Calculated properties

Compound; System; Method; Remark; Median of E_site − E_min over the other sites [eV]
additional B atom in a-Ti35Si22N43; averaged over cells; r²SCAN on a learned potential's geometries; "a learned potential made the glass; too high, as those sites weren't relaxed in DFT"; 2.20